Simulation summary

formula  space group  method  result
PdIr₈  I4/mmm, No. 139  r2SCAN  states at the Fermi level per eV per atom of its element (Pd 4d) 0.51; states at the Fermi level per eV per atom of its element (Ir 5d) 1.03
Sb2S3  C2/m  r2SCAN+rVV10  electron density of states mass 0.34 m_e; effective density of conduction states at 300 K 5e+18 per cm³; distance to the next conduction band 0.41 eV; hole mass 0.96 m_e; hole density of states mass 1.6 m_e; effective density of valence states at 300 K 5.1e+19 per cm³